DFT results

formula; symmetry; case; theory; remark; result
tetragonal Pb4SnSe5; I4/mmm, No. 139; -; PET-OMAD-S (machine-learned potential); -; average volume per atom 28.0 Å3/atom
ordered W0.5Mo0.5SSe; -; sheet, biaxially strained in plane by +3.2%; r2SCAN+rVV10; -; "strain energy per atom 30.56 meV/atom; average in-plane stress σ2D (+ tensile, − compressive) 4.753 N/m"
InGaScAlO6; Cm; -; DFT-PBE; -; E_f -2.37 eV/atom
monoclinic ordered Ge0.5Si2.5N4; Pm, No. 6; ε_biax = -1.6% in the (001) plane; DFT-PBE; -; calculated minimum direct band gap 4.146 eV
MgSi3; P-6m2; -; RPBE; doubtful; Fermi-surface average of vF 11.46 10⁵ m/s
Cs2Sn2Br3I3; Pmmm; +1.5% biaxial strain in the (001) plane; DFT (LDA); -; average volume per atom 42.2 Å3/atom
Ti3MoSi8; Amm2; -; SCAN; -; D(E) averaged from about 0.4 eV below to about 0.4 eV above EF 0.374 states/eV per atom
PbBi2Te4; -; sheet; vdW-DF-C09; -; E_f -0.22 eV/atom